Calculated properties

Calculations on tetragonal (P42/nmc) Hf0.5Zr0.5O2 with Ba on 3.12% of the cation sites and compensating vacancies on 1.56% of the O sites (clamped to the polar phase's (111) plane at 0% biaxial strain, in its own lowest orientation, one quasi-random Zr16Hf15BaO63 cell) with r2SCAN+rVV10 (remark: the tetragonal cell is distorted, and is tetragonal only on average) yield an effective coordination number of Ba of 8.4, a mean bond length of Ba of 2.625 Å, an effective coordination number of Hf of 6.6, a mean bond length of Hf of 2.131 Å, an effective coordination number of Zr of 6.9 and a mean bond length of Zr of 2.162 Å.